Relaxed structures from a DFT study of these cases:
- N on O's site with added H near the interface of amorphous SiO2 on amorphous InGaZnO4
- N on O's site near the interface of amorphous SiO2 on amorphous InGaZnO4

They can include metastable forms and reference structures, such as a clean host or a free molecule. Learned potentials proposed many of the starting structures, and made any amorphous part.

A periodic cell (Ga20HIn20NO149Si35Zn20, charge +4, net moment 2 μB), relaxed in r2SCAN:
246
Lattice="11 0 0 0 11 0 0 0 26.3236" pbc="T T T"
O 6.942 4.477 0.023
Si 9.346 10.075 0.147
O 4.73 10.213 0.145
O 7.658 9.918 0.211
O 6.733 1.843 0.403
Zn 0.481 5.73 0.418
Zn 8.855 2.111 0.532
O 4.675 3.714 0.522
O 1.587 7.406 0.465
O 2.153 2.398 0.617
Ga 6.301 0.103 0.713
O 9.77 0.502 0.689
O 2.065 10.287 0.733
In 5.453 5.754 0.855
O 9.578 5.976 0.942
O 6.579 7.493 1.186
O 10.033 8.961 1.151
Ga 0.945 8.698 1.729
Zn 3.09 3.776 1.784
In 8.592 7.533 1.774
O 1.164 4.637 2.027
In 1.952 0.916 2.062
O 9.161 3.136 2.177
O 6.105 10.782 2.511
Zn 4.694 9.319 2.584
O 4.408 5.354 2.653
Ga 10.811 3.547 2.778
O 2.829 8.368 2.768
O 0.792 10.184 3.037
O 0.123 7.488 3.051
O 3.218 2.463 3.269
O 6.089 2.791 3.263
O 3.531 10.856 3.272
O 0.62 1.993 3.416
Zn 7.931 2.419 3.403
Zn 0.997 5.888 3.552
O 8.203 8.502 3.615
Zn 3.831 6.941 3.657
Ga 5.62 4.481 3.77
Zn 7.447 10.247 3.839
O 7.101 5.562 3.939
In 5.01 1.168 3.969
Ga 2.308 9.708 4.033
O 8.618 0.835 4.328
O 5.207 8.225 4.294
In 10.654 0.397 4.413
O 10.599 4.519 4.401
In 9.996 8.088 4.687
O 2.516 6.011 4.826
Zn 6.898 7.354 4.848
Ga 2.385 2.108 4.886
H 0.986 4.078 5.229
In 8.662 4.879 5.21
O 1.647 0.457 5.314
O 6.24 10.909 5.303
O 4.816 4.519 5.471
O 7.484 3.16 5.673
O 2.564 8.933 5.67
O 10.421 9.798 5.707
O 4.015 1.783 5.783
O 8.645 6.88 5.823
O 1.629 3.632 5.873
Zn 5.104 9.32 5.973
O 0.182 7.038 6.122
Ga 1.949 7.286 6.107
In 7.776 1.11 6.368
Ga 3.204 4.871 6.355
N 10.415 1.573 6.691
Ga 5.883 3.623 6.675
O 6.26 8.004 6.991
Zn 10.849 3.496 7.081
In 2.037 10.467 7.118
O 9.427 4.772 7.315
O 2.894 6.414 7.397
Ga 4.324 1.078 7.532
O 5.989 1.917 7.521
Ga 9.934 6.649 7.457
O 4.191 10.208 7.488
Zn 10.184 9.624 7.631
O 8.314 10.547 7.623
O 10.784 0.87 7.652
O 6.508 4.964 7.81
O 3.768 3.87 7.877
Ga 7.524 8.915 7.958
O 2.555 1.267 8.166
O 9.143 8.078 8.323
O 8.4 2.29 8.366
Zn 5.683 6.762 8.435
O 1.025 9.252 8.403
Ga 7.945 4.09 8.651
Ga 2.391 2.973 8.771
O 0.298 6.319 8.796
O 0.621 3.455 8.861
Ga 6.606 1.573 9.353
In 2.2 7.068 9.355
O 4.228 7.742 9.441
O 4.926 0.774 9.582
Zn 9.467 1.303 9.634
Ga 10.768 4.87 9.744
O 6.791 9.129 9.655
In 4.717 9.692 9.735
Zn 4.848 4.283 9.809
O 6.581 3.34 9.976
O 8.921 4.953 9.976
Zn 1.038 9.816 10.293
O 3.269 3.073 10.4
O 6.178 6.144 10.421
O 7.731 0.74 10.591
O 3.397 5.654 10.561
O 10.339 10.772 10.617
O 2.922 10.251 10.914
In 8.342 9.627 10.977
O 1.408 8.067 11.132
Ga 7.846 5.9 11.225
In 3.44 1.222 11.285
O 9.693 2.484 11.391
O 0.526 5.033 11.4
Ga 4.692 6.788 11.359
Zn 2.368 4.329 11.594
O 8.869 7.383 11.634
In 7.585 2.569 11.892
O 1.403 1.764 12.046
Ga 10.723 1.061 12.113
O 5.552 2.011 12.141
O 4.786 8.528 12.081
O 7.507 4.606 12.535
In 0.24 6.936 12.458
Zn 10.419 3.929 12.595
In 2.773 8.999 12.852
O 7.588 9.545 12.889
O 4.568 5.759 13.079
O 3.572 1.034 13.404
O 9.889 10.985 13.364
O 2.45 4.246 13.521
O 2.216 6.924 13.451
Si 5.137 1.457 13.634
O 10.13 5.57 13.637
Zn 8.509 7.897 13.562
Ga 5.772 9.173 13.62
O 10.392 8.383 13.708
O 1.325 10.185 13.709
O 5.946 0.077 13.904
O 8.189 2.079 13.978
O 10.776 2.633 14.002
In 6.018 4.437 14.034
Si 3.143 5.681 13.963
Zn 7.904 0.136 14.079
In 1.927 2.198 14.126
Si 10.825 9.875 14.168
O 6.699 7.714 14.401
O 4.091 9.158 14.592
O 5.305 2.662 14.656
Si 9.429 2.566 14.948
Si 9.769 5.499 15.232
O 9.086 4.052 15.483
O 3.532 5.681 15.515
O 8.71 6.711 15.537
O 6.44 5.372 15.716
Si 7.064 6.82 15.742
O 10.354 10.04 15.711
O 2.039 2.114 16.089
O 0.114 5.665 16.083
O 9.726 1.56 16.161
Si 4.02 9.68 16.165
O 5.371 10.528 16.378
O 7.89 10.802 16.389
O 2.728 10.585 16.471
Si 9.503 0.034 16.667
O 4.432 3.72 17.026
Si 3.657 5.119 17.053
O 6.623 7.595 17.066
Si 2.448 1.034 17.199
O 4.12 8.445 17.183
Si 6.518 0.166 17.287
O 6.307 1.764 17.384
O 2.144 4.967 17.614
Si 0.631 5.535 17.617
Si 5.238 7.54 17.937
O 3.786 1.434 18.036
Si 4.978 2.53 17.96
O 4.544 6.091 17.996
O 0.624 7.028 18.242
O 9.877 10.802 18.194
O 1.247 0.897 18.26
O 10.61 4.577 18.431
O 6.555 10.521 18.763
Si 10.881 0.742 19.083
O 10.045 2.117 19.248
O 5.394 3.124 19.407
O 5.737 8.085 19.378
O 2.645 8.106 19.622
Si 10.349 3.624 19.717
Si 1.182 7.41 19.706
Si 5.906 9.612 19.942
O 4.38 9.992 20.35
O 3.152 4.07 20.358
O 0.206 0.077 20.502
O 0.188 8.441 20.454
O 0.68 3.522 20.614
Si 4.722 3.891 20.648
O 1.324 6.046 20.556
O 9.14 4.204 20.656
O 5.301 5.394 20.871
Si 3.355 8.856 20.881
Si 1.792 4.586 21.035
O 6.769 9.745 21.29
Si 0.613 9.752 21.321
O 2.19 9.634 21.686
O 4.065 7.691 21.788
O 4.933 3.036 22.008
Si 5.028 6.426 22.084
Si 8.825 3.99 22.225
O 7.523 3.08 22.451
O 6.486 6.981 22.487
O 1.949 4.661 22.639
O 10.852 9.803 22.725
O 6.088 0.852 22.809
Si 6.771 10.388 22.791
Si 6.112 2.447 22.933
O 10.145 3.377 22.93
O 8.914 8.054 22.941
O 8.564 5.404 23.068
O 8.345 10.628 23.14
O 4.392 5.546 23.329
Si 7.87 6.884 23.262
Si 9.463 9.511 23.435
Si 2.957 4.961 23.841
O 6.066 9.448 23.889
O 5.829 2.874 24.485
Si 10.576 3.335 24.485
O 0.743 2.24 24.717
O 3.007 3.569 24.704
O 2.364 6.192 24.745
O 7.584 6.893 24.884
O 2.886 8.971 25.009
O 9.775 9.54 25.019
O 3.004 0.793 25.073
O 10.907 4.823 25.102
Si 2.255 2.251 25.311
O 9.148 3.065 25.261
In 8.741 5.186 25.551
Si 2.789 7.464 25.644
In 6.179 8.414 25.598
Si 3.163 10.354 25.837
Si 5.988 3.162 26.051
O 4.341 7.197 26.132

A periodic cell (Ga20HIn20NO149Si35Zn20, charge +4, net moment 2 μB), relaxed in r2SCAN:
246
Lattice="11 0 0 0 11 0 0 0 26.3236" pbc="T T T"
O 7.675 9.899 0.228
Si 9.369 10.074 0.154
O 4.725 10.198 0.264
O 6.753 1.835 0.39
Zn 8.869 2.114 0.541
Zn 0.456 5.724 0.542
O 1.585 7.39 0.499
O 4.688 3.685 0.561
Ga 6.335 0.103 0.749
O 9.772 0.502 0.702
O 2.172 2.457 0.706
O 2.044 10.334 0.809
In 5.438 5.729 0.87
O 9.545 5.986 0.983
O 6.564 7.475 1.19
O 10.055 8.959 1.158
In 8.573 7.566 1.776
Ga 0.947 8.677 1.801
Zn 3.068 3.811 1.901
In 1.908 0.963 2.14
O 9.108 3.167 2.17
O 1.078 4.643 2.167
Zn 4.671 9.383 2.539
O 6.135 10.845 2.554
O 4.349 5.358 2.657
O 2.757 8.418 2.78
Ga 10.721 3.548 2.888
O 0.065 7.446 3.083
O 0.745 10.183 3.133
O 6.045 2.831 3.244
O 3.534 10.895 3.289
O 0.542 1.987 3.412
Zn 7.879 2.44 3.375
O 3.188 2.504 3.413
Zn 3.748 6.965 3.61
O 8.156 8.574 3.597
Ga 5.572 4.504 3.81
Zn 0.829 5.816 3.752
O 7.036 5.62 3.908
Zn 7.461 10.336 3.91
In 5.008 1.205 3.998
Ga 2.306 9.763 4.065
O 5.135 8.275 4.235
O 8.587 0.947 4.429
In 10.646 0.471 4.499
O 10.406 4.428 4.569
In 9.943 8.148 4.664
O 2.45 6.075 4.832
Zn 6.835 7.416 4.761
Ga 2.47 2.201 5.088
In 8.469 4.927 5.299
O 1.712 0.516 5.37
O 6.219 10.951 5.364
O 4.771 4.615 5.48
O 7.238 3.24 5.728
O 2.574 8.987 5.702
O 10.269 9.86 5.723
O 8.582 6.971 5.824
O 4.172 1.856 5.915
Zn 5.053 9.342 5.934
O 0.149 7.136 6.117
Ga 1.922 7.352 6.12
O 1.843 3.551 6.221
Ga 3.143 4.931 6.297
In 7.694 1.285 6.439
N 10.52 1.598 6.687
Zn 10.915 3.696 6.701
Ga 5.631 3.58 6.794
O 6.177 7.964 6.914
In 2.067 10.512 7.171
O 9.41 4.863 7.303
O 2.845 6.432 7.396
Ga 9.907 6.689 7.431
O 4.211 10.174 7.536
Ga 4.421 1.013 7.628
Zn 10.228 9.609 7.609
O 8.153 10.54 7.629
O 10.808 0.886 7.677
O 6.012 1.922 7.812
O 3.927 3.969 7.894
O 6.453 4.955 7.854
Ga 7.454 8.779 7.907
O 8.613 2.431 8.149
O 2.629 1.265 8.277
Zn 5.579 6.704 8.348
O 9.129 8.138 8.321
O 1.029 9.219 8.366
Ga 2.37 3.08 8.505
Ga 7.929 4.072 8.596
H 7.987 10.934 8.575
O 0.589 3.498 8.703
O 0.228 6.373 8.811
In 2.156 7.021 9.341
O 4.186 7.684 9.417
Zn 9.529 1.482 9.535
Ga 10.731 4.835 9.64
O 6.747 8.967 9.613
O 4.793 0.649 9.73
Zn 4.87 4.309 9.734
In 4.7 9.59 9.811
Ga 6.377 1.54 9.855
O 7.859 0.46 9.96
O 8.888 4.925 9.982
O 6.656 3.359 10.074
O 3.2 3.075 10.258
Zn 0.915 9.668 10.271
O 6.147 6.139 10.407
O 3.378 5.638 10.531
O 10.316 10.708 10.62
In 3.007 1.136 10.906
In 8.341 9.546 10.885
O 2.775 10.105 10.861
Ga 7.835 5.981 11.145
O 1.359 7.969 11.133
O 0.502 4.987 11.318
Ga 4.655 6.792 11.3
O 9.657 2.415 11.37
Zn 2.37 4.303 11.495
O 8.89 7.433 11.592
O 6.175 1.56 11.893
O 1.263 1.731 11.997
O 4.752 8.547 12.035
Ga 10.619 0.941 12.074
In 7.746 2.918 12.053
In 0.157 6.883 12.419
Zn 10.708 3.839 12.632
O 7.471 4.874 12.613
In 2.71 8.951 12.831
O 7.522 9.594 12.796
O 3.699 1.144 12.912
O 4.465 5.837 13.035
Si 5.269 1.405 13.264
O 2.381 4.226 13.439
O 9.843 10.962 13.416
O 2.11 6.918 13.496
Zn 8.492 7.979 13.529
O 10.175 5.498 13.635
Ga 5.744 9.188 13.595
O 10.387 8.384 13.691
O 1.313 10.22 13.702
Si 3.049 5.664 13.923
O 5.875 0.081 13.981
Zn 7.854 0.188 14.025
In 2.035 2.079 13.989
O 8.265 2.116 14.008
In 5.913 4.662 14.046
O 10.859 2.598 14.063
O 5.361 2.756 14.095
Si 10.82 9.864 14.189
O 6.726 7.754 14.41
O 4.064 9.138 14.559
Si 9.504 2.564 14.996
Si 9.813 5.492 15.232
O 3.561 5.587 15.445
O 9.155 4.046 15.537
O 8.756 6.718 15.514
O 10.381 10.008 15.738
O 6.488 5.409 15.756
Si 7.123 6.859 15.755
O 2.235 2.029 15.935
O 0.152 5.672 16.09
O 9.75 1.531 16.193
Si 4.023 9.604 16.156
O 5.389 10.41 16.415
O 7.903 10.765 16.398
O 2.741 10.507 16.497
Si 9.513 0.003 16.683
O 4.48 3.659 16.927
Si 3.695 5.061 17.005
Si 2.485 0.998 17.139
O 6.663 7.615 17.083
O 4.106 8.327 17.124
Si 6.527 0.105 17.291
O 6.292 1.706 17.338
O 2.187 4.921 17.578
Si 0.674 5.504 17.62
Si 4.987 2.497 17.93
O 4.603 6.019 17.946
Si 5.254 7.495 17.921
O 3.781 1.417 18.031
O 1.209 0.968 18.113
O 9.89 10.777 18.211
O 0.675 6.99 18.257
O 10.664 4.54 18.442
O 6.567 10.506 18.788
Si 10.92 0.738 19.047
O 10.069 2.094 19.274
O 5.396 3.138 19.356
O 5.713 8.068 19.363
O 2.67 8.07 19.645
Si 10.389 3.6 19.741
Si 1.204 7.38 19.729
Si 5.902 9.587 19.954
O 0.357 0.059 20.427
O 3.183 4.078 20.362
O 4.377 9.973 20.359
O 0.205 8.423 20.455
O 0.725 3.487 20.63
Si 4.757 3.892 20.63
O 1.329 6.021 20.588
O 9.188 4.182 20.688
O 5.34 5.391 20.869
Si 3.373 8.824 20.907
Si 1.822 4.564 21.06
Si 0.643 9.741 21.309
O 6.753 9.704 21.311
O 2.203 9.576 21.727
O 4.103 7.67 21.805
O 4.995 3.026 21.974
Si 5.067 6.405 22.1
Si 8.873 3.979 22.262
O 7.574 3.059 22.493
O 6.522 6.968 22.502
O 1.987 4.63 22.66
O 10.825 9.861 22.675
O 6.093 0.843 22.798
Si 6.753 10.369 22.808
Si 6.143 2.437 22.938
O 8.95 8.05 22.949
O 10.205 3.396 22.974
O 8.598 5.4 23.086
O 8.323 10.608 23.162
O 4.425 5.525 23.338
Si 7.907 6.88 23.278
Si 9.473 9.52 23.436
Si 2.975 4.984 23.866
O 6.034 9.453 23.919
O 5.818 2.857 24.484
Si 10.615 3.356 24.539
O 2.375 6.256 24.7
O 0.779 2.261 24.793
O 3.018 3.619 24.774
O 7.616 6.906 24.896
O 9.807 9.562 25.016
O 2.878 9.01 25.091
O 3.046 0.837 25.183
O 10.935 4.837 25.178
O 9.169 3.075 25.277
Si 2.287 2.297 25.401
In 8.751 5.188 25.586
In 6.176 8.395 25.614
Si 2.778 7.479 25.672
Si 3.159 10.383 25.933
Si 5.986 3.152 26.054
O 4.331 7.188 26.151
O 6.929 4.481 26.317

A periodic cell (Ga20HIn20NO149Si35Zn20, charge +4), relaxed in r2SCAN:
246
Lattice="11 0 0 0 11 0 0 0 26.3236" pbc="T T T"
O 6.885 4.579 0.092
Si 9.287 10.112 0.12
O 7.597 10.046 0.252
Zn 8.946 2.145 0.385
Zn 0.461 5.822 0.429
O 9.824 0.543 0.536
O 1.521 7.524 0.539
O 6.733 1.959 0.575
O 4.643 3.772 0.641
Ga 6.189 0.205 0.676
O 2.081 2.566 0.67
O 2.073 10.437 0.811
In 5.374 5.851 0.906
O 9.577 6.037 0.997
O 6.655 7.484 1.123
O 9.963 9.046 1.172
Zn 2.975 3.919 1.901
In 8.63 7.562 1.9
Ga 0.817 8.767 1.851
O 9.144 3.295 1.958
In 1.839 1.067 2.091
O 1.082 4.824 2.112
O 5.799 10.896 2.444
O 4.289 5.47 2.7
Zn 4.423 9.477 2.713
Ga 10.695 3.731 2.779
O 2.549 8.53 2.902
Zn 7.757 2.574 2.95
O 0.569 10.308 3.112
O 10.815 7.644 3.179
O 3.311 0.016 3.385
O 0.468 2.141 3.362
O 3.105 2.603 3.4
O 6.058 2.932 3.618
Zn 3.6 7.049 3.64
O 8.006 8.596 3.608
Zn 7.257 10.33 3.579
Zn 0.705 6.032 3.698
O 8.332 0.978 3.888
Ga 5.463 4.632 3.887
In 4.859 1.289 4.045
O 6.953 5.689 4.052
Ga 2.061 9.938 4.173
In 10.372 0.64 4.285
O 4.998 8.286 4.293
O 10.384 4.652 4.415
In 9.767 8.514 4.817
O 2.289 6.213 4.859
Zn 6.754 7.526 4.901
Ga 2.24 2.215 5.026
O 6.08 10.86 5.179
In 8.52 5.097 5.293
O 1.294 0.62 5.428
O 4.669 4.627 5.548
O 9.497 10.387 5.71
O 8.57 7.098 5.844
O 2.47 9.191 5.779
O 3.83 1.66 5.879
O 8.173 3.075 5.923
Zn 4.91 9.364 5.991
In 7.721 0.842 6.072
O 1.696 3.641 6.103
Ga 1.857 7.523 6.17
O 0.078 7.67 6.233
Ga 2.976 5.014 6.284
Zn 10.844 3.778 6.532
N 9.298 2.442 6.628
Ga 5.426 3.756 7.023
O 6.206 8.124 6.979
H 10.292 0.393 7.202
O 6.019 2.048 7.319
O 9.505 5.055 7.319
In 1.885 10.689 7.296
O 2.74 6.525 7.39
Ga 9.87 6.905 7.44
Ga 4.435 1.062 7.596
O 4.117 10.223 7.576
O 6.602 5.031 7.691
O 3.79 4.122 7.867
O 10.853 0.371 8.001
Ga 7.403 9.069 8.04
O 7.527 10.93 7.955
O 8.952 2.51 8.073
Zn 5.632 6.678 8.302
O 9.056 8.339 8.277
O 2.676 1.394 8.397
Ga 8.025 4.125 8.537
Ga 2.437 3.215 8.67
O 1.377 9.19 8.676
O 0.619 3.569 8.787
O 0.195 6.578 8.835
Zn 10.381 9.578 8.774
Ga 6.883 1.127 9.281
Zn 10.625 1.898 9.3
In 2.17 7.235 9.372
O 4.344 7.6 9.424
O 5.037 0.775 9.53
Ga 10.725 5.034 9.625
O 6.95 2.986 9.749
In 4.739 9.618 9.673
O 6.72 8.964 9.761
O 8.881 5.003 9.942
O 3.278 3.184 10.39
Zn 5.233 3.758 10.479
O 6.012 5.627 10.541
Zn 1.184 9.857 10.59
O 0.959 0.879 10.701
O 3.048 5.873 10.729
O 10.023 10.058 10.659
In 3.096 1.143 10.758
O 7.628 0.529 10.895
O 3.204 10.118 11.015
O 9.782 2.348 11.201
O 0.447 4.99 11.326
Ga 7.752 5.738 11.282
Ga 4.618 6.644 11.259
O 1.476 8.094 11.31
In 8.091 9.438 11.276
Zn 2.332 4.38 11.608
Ga 10.392 0.634 11.703
In 7.712 2.396 11.848
O 8.416 7.339 11.777
O 4.843 8.257 12.15
O 5.57 2.686 12.159
Zn 10.403 3.818 12.48
O 7.685 4.414 12.579
In 0.463 6.814 12.582
O 3.237 1.479 12.862
In 2.884 8.945 12.888
O 4.548 5.603 13.097
Si 4.82 1.726 13.316
O 7.46 9.459 13.341
O 9.917 10.897 13.277
O 5.654 0.387 13.459
O 2.278 4.355 13.559
O 10.236 5.464 13.614
O 10.396 8.288 13.603
O 2.313 6.964 13.658
Zn 8.553 7.715 13.729
Ga 5.801 8.688 13.682
O 1.375 10.082 13.691
O 10.987 2.524 13.842
O 8.303 1.943 13.952
In 6.006 4.282 13.951
Si 3.191 5.655 14.04
Si 10.841 9.79 14.062
Zn 7.419 0.209 14.252
In 2.124 2.442 14.402
O 6.675 7.221 14.419
O 4.682 2.749 14.555
O 4.242 9.124 14.615
Si 9.645 2.386 14.813
Si 9.902 5.325 15.203
O 9.319 3.846 15.429
O 3.61 5.576 15.585
O 8.782 6.473 15.554
O 10.343 9.866 15.617
O 6.601 4.934 15.745
Si 7.136 6.421 15.786
O 10.004 1.412 16.03
O 0.229 5.578 16.062
Si 4.215 9.717 16.158
O 5.54 10.646 16.22
O 2.012 2.063 16.312
O 7.969 10.897 16.368
O 2.892 10.569 16.467
Si 9.619 10.941 16.571
Si 3.679 5.087 17.149
O 6.741 7.255 17.091
O 4.445 3.689 17.193
O 4.422 8.525 17.203
Si 6.611 0.222 17.285
Si 2.544 0.935 17.321
O 6.38 1.808 17.46
Si 0.647 5.503 17.63
O 2.165 4.95 17.693
Si 5.386 7.472 17.969
O 3.897 1.343 18.125
Si 5.033 2.499 18.09
O 4.525 6.118 18.058
O 9.975 10.719 18.107
O 0.585 7.007 18.226
O 1.395 0.659 18.409
O 10.606 4.551 18.421
O 6.59 10.479 18.703
Si 10.927 0.638 19.069
O 10.165 2.059 19.137
O 5.899 8.048 19.391
O 2.606 8.145 19.533
O 5.417 3.052 19.558
Si 10.353 3.562 19.682
Si 1.172 7.398 19.677
Si 5.949 9.599 19.915
O 4.4 9.957 20.233
O 3.129 3.974 20.447
O 0.063 0.012 20.537
O 1.392 6.033 20.502
O 0.184 8.387 20.487
O 0.646 3.537 20.64
O 9.075 4.051 20.575
Si 4.7 3.853 20.758
Si 3.332 8.88 20.791
O 5.242 5.376 20.908
Si 1.775 4.581 21.065
Si 0.588 9.717 21.339
O 6.762 9.835 21.273
O 2.19 9.687 21.602
O 4.011 7.711 21.707
Si 4.979 6.469 22.071
O 4.908 3.064 22.154
Si 8.785 4.003 22.166
O 6.429 7.051 22.432
O 7.507 3.088 22.511
O 1.904 4.75 22.671
O 8.868 8.089 22.85
O 10.893 9.739 22.784
Si 6.808 10.427 22.793
O 6.093 0.872 22.904
O 10.139 3.482 22.888
O 8.515 5.464 22.865
Si 6.112 2.466 23.04
O 8.395 10.676 23.083
Si 7.833 6.908 23.168
O 4.337 5.657 23.358
Si 9.448 9.501 23.412
Si 2.9 5.092 23.88
O 6.157 9.434 23.872
Si 10.527 3.5 24.449
O 5.835 2.871 24.605
O 0.685 2.414 24.754
O 2.968 3.72 24.773
O 2.316 6.328 24.788
O 7.563 6.893 24.794
O 9.637 9.461 25.016
O 2.9 0.942 25.102
O 10.835 4.982 25.086
O 2.771 9.097 25.055
O 9.075 3.215 25.184
Si 2.19 2.407 25.363
In 8.682 5.297 25.627
In 6.215 8.459 25.611
Si 2.719 7.6 25.709
Si 3.095 10.495 25.849
Si 5.962 3.246 26.159
O 4.271 7.339 26.222
O 4.697 10.348 26.313

A periodic cell (Ga20HIn20NO149Si35Zn20, charge +3, net moment 1 μB), relaxed in r2SCAN:
246
Lattice="11 0 0 0 11 0 0 0 26.3236" pbc="T T T"
O 6.873 4.498 0.021
Si 9.319 10.05 0.123
O 4.701 10.229 0.129
O 7.625 9.898 0.201
O 6.696 1.839 0.388
O 9.759 0.504 0.542
Zn 8.814 2.094 0.503
O 4.625 3.697 0.546
Zn 0.412 5.774 0.508
O 1.527 7.447 0.481
Ga 6.274 0.101 0.712
O 2.137 2.436 0.677
O 2.038 10.344 0.791
In 5.36 5.749 0.854
O 9.496 6.031 0.968
O 6.465 7.514 1.186
O 9.982 8.989 1.201
In 8.472 7.584 1.748
Ga 0.908 8.723 1.798
Zn 3.016 3.807 1.879
In 1.894 0.97 2.146
O 9.053 3.157 2.102
O 1.085 4.663 2.064
O 6.09 10.773 2.504
Zn 4.687 9.328 2.607
O 4.345 5.354 2.662
Ga 10.684 3.583 2.769
O 2.821 8.409 2.769
O 0.158 7.469 3.09
O 0.756 10.22 3.119
O 6.037 2.804 3.225
O 0.483 2.02 3.327
O 3.537 10.887 3.284
Zn 7.884 2.422 3.377
O 3.152 2.501 3.382
O 8.125 8.49 3.627
Zn 0.894 5.785 3.713
Zn 3.758 6.944 3.655
Ga 5.578 4.483 3.787
Zn 7.438 10.268 3.838
In 4.999 1.189 3.999
O 7.034 5.59 3.951
Ga 2.317 9.746 4.032
O 8.594 0.826 4.282
O 10.377 4.574 4.334
O 5.121 8.241 4.336
In 10.657 0.556 4.547
In 9.886 7.928 4.631
O 2.484 6.038 4.846
Zn 6.801 7.334 4.896
Ga 2.465 2.236 5.087
In 8.547 4.867 5.292
O 6.238 10.921 5.298
O 1.7 0.555 5.36
O 4.788 4.554 5.475
O 7.378 3.149 5.658
O 2.207 9.005 5.694
H 0.444 9.386 5.683
O 10.505 9.675 5.688
O 4.14 1.817 5.867
O 8.565 6.889 5.878
Zn 5.156 9.361 5.987
O 0.133 7.012 6.108
Ga 1.906 7.273 6.138
O 1.825 3.577 6.207
In 7.83 1.158 6.356
Ga 3.176 4.883 6.362
N 10.416 1.546 6.604
Ga 5.752 3.589 6.74
Zn 10.939 3.435 6.921
O 6.243 7.981 6.984
In 2.028 10.595 7.212
O 9.481 4.765 7.322
O 2.904 6.439 7.405
Ga 9.952 6.64 7.494
O 4.173 10.165 7.479
O 8.298 10.48 7.481
Ga 4.426 1.008 7.59
O 6.055 1.872 7.567
O 10.787 0.794 7.685
O 6.579 4.965 7.749
Zn 10.185 9.751 7.757
O 3.978 3.939 7.928
Ga 7.548 8.864 7.921
O 2.692 1.282 8.276
O 8.434 2.276 8.331
O 9.19 8.103 8.339
Zn 5.69 6.691 8.403
O 1.07 9.235 8.405
Ga 2.453 3.05 8.642
Ga 8.009 4.086 8.586
O 0.665 3.442 8.833
O 0.327 6.337 8.818
Ga 6.717 1.548 9.346
In 2.235 7.072 9.363
O 4.281 7.71 9.439
Zn 9.686 1.363 9.488
O 5.035 0.709 9.62
O 6.854 9.112 9.632
Ga 10.815 4.832 9.698
Zn 4.908 4.249 9.825
In 4.786 9.642 9.786
O 6.655 3.328 9.953
O 8.964 4.933 9.952
O 3.294 3.084 10.349
Zn 1.1 9.799 10.285
O 6.213 6.11 10.423
O 7.871 0.74 10.555
O 3.41 5.661 10.578
O 10.411 10.754 10.575
In 8.418 9.643 10.915
O 2.967 10.235 10.91
O 1.452 8.068 11.148
In 3.46 1.227 11.198
Ga 7.899 5.882 11.193
O 9.783 2.49 11.341
O 0.555 5.029 11.374
Ga 4.727 6.762 11.352
Zn 2.388 4.305 11.559
O 8.934 7.356 11.619
In 7.682 2.587 11.827
Ga 10.764 1.038 12.045
O 1.442 1.738 12.025
O 5.655 2.053 12.13
O 4.822 8.516 12.063
In 0.249 6.919 12.424
O 7.571 4.606 12.525
Zn 10.499 3.912 12.581
In 2.793 8.977 12.838
O 7.619 9.537 12.816
O 4.604 5.749 13.083
O 3.635 1.045 13.323
O 9.938 10.976 13.318
O 2.239 6.905 13.44
O 2.486 4.223 13.495
Zn 8.537 7.902 13.521
Si 5.194 1.464 13.588
O 10.178 5.55 13.632
Ga 5.804 9.181 13.59
O 10.424 8.377 13.69
O 1.367 10.175 13.73
O 5.991 0.074 13.874
O 8.242 2.074 13.935
Si 3.166 5.66 13.945
Zn 7.951 0.143 13.952
O 10.827 2.633 14.006
In 6.064 4.399 13.989
In 1.977 2.164 14.088
Si 10.854 9.868 14.148
O 6.746 7.756 14.4
O 4.119 9.166 14.571
O 5.33 2.643 14.651
Si 9.467 2.557 14.924
Si 9.788 5.481 15.215
O 9.098 4.037 15.464
O 3.516 5.668 15.509
O 8.729 6.691 15.52
O 6.433 5.384 15.661
Si 7.084 6.818 15.717
O 10.342 10.036 15.679
O 9.739 1.552 16.146
O 2.066 2.086 16.057
O 0.119 5.639 16.089
Si 4.04 9.681 16.143
O 5.373 10.553 16.36
O 7.892 10.798 16.408
O 2.736 10.562 16.474
Si 9.502 0.027 16.647
O 4.435 3.717 17.022
Si 3.656 5.114 17.043
O 6.649 7.566 17.063
Si 2.46 1.022 17.184
O 4.153 8.443 17.159
Si 6.522 0.172 17.281
O 6.316 1.771 17.396
O 2.149 4.959 17.626
Si 0.629 5.515 17.621
Si 5.257 7.53 17.921
O 3.792 1.426 18.029
Si 4.979 2.528 17.958
O 4.545 6.089 17.983
O 0.607 7.01 18.243
O 9.902 10.787 18.169
O 1.258 0.907 18.251
O 10.608 4.561 18.442
O 6.531 10.521 18.758
Si 10.889 0.731 19.066
O 10.042 2.099 19.244
O 5.378 3.125 19.41
O 5.737 8.082 19.368
O 2.621 8.108 19.611
Si 10.334 3.606 19.725
Si 1.166 7.395 19.704
Si 5.89 9.609 19.936
O 4.361 9.981 20.346
O 3.127 4.034 20.377
O 0.201 0.057 20.484
O 0.167 8.418 20.459
O 0.658 3.507 20.631
O 1.325 6.032 20.55
Si 4.701 3.878 20.656
O 9.121 4.175 20.665
O 5.257 5.388 20.877
Si 3.33 8.852 20.875
Si 1.772 4.571 21.048
Si 0.586 9.736 21.32
O 6.752 9.758 21.284
O 2.164 9.624 21.686
O 4.03 7.686 21.781
O 4.932 3.026 22.011
Si 4.988 6.42 22.091
Si 8.811 3.983 22.241
O 7.521 3.052 22.472
O 6.447 6.974 22.483
O 1.917 4.661 22.649
O 10.811 9.792 22.716
O 6.073 0.846 22.834
Si 6.742 10.377 22.797
O 8.878 8.027 22.908
Si 6.1 2.441 22.953
O 10.147 3.414 22.953
O 8.515 5.396 23.064
O 8.313 10.594 23.176
O 4.347 5.556 23.341
Si 7.827 6.873 23.264
Si 9.432 9.467 23.438
Si 2.9 5.003 23.862
O 6.013 9.423 23.863
O 5.788 2.885 24.491
Si 10.545 3.38 24.521
O 2.29 6.267 24.703
O 0.71 2.29 24.775
O 2.953 3.633 24.756
O 7.537 6.904 24.883
O 2.818 9.026 25.043
O 9.742 9.427 25.022
O 2.966 0.845 25.115
O 10.858 4.864 25.158
O 9.096 3.099 25.251
Si 2.222 2.303 25.376
In 8.687 5.2 25.592
Si 2.712 7.508 25.649
In 6.092 8.418 25.59
Si 3.115 10.402 25.881
Si 5.938 3.166 26.066
O 4.265 7.201 26.114
